Simulation summary

Ir7RhNi2 (P3m1), -3% uniaxial strain along [0001] by r2SCAN meta-GGA → volume 13.4 Å³/atom
orthorhombic Ba$_2$AgAuIn (Imm2), +1.2% uniaxial strain along [010] by r2SCAN meta-GGA → volume 31.2 Å³/atom